First-principles data

crystal	space group	theory	remark	electron effective mass m* [m₀]
orthorhombic InScS2Te	Imm2, no. 44	DFT-PBE	doubtful	0.75
Sr2H3NO6	P-62m	TASK	doubtful: the differences between the cells may be largely numerical noise or rounding	1.93
monoclinic ordered InSe0.625S0.375	Pm, no. 6	PBE+D3(BJ)	-	0.10
rhombohedral TiBi2SrO6	R32, no. 155	LAK	-	0.98